Calculated properties

We ran DFT (PBEsol) on tetragonal Al1 In1 Sc1 Zr1 [I4/mmm, tetragonal] and found that its compression modulus is 92 GPa.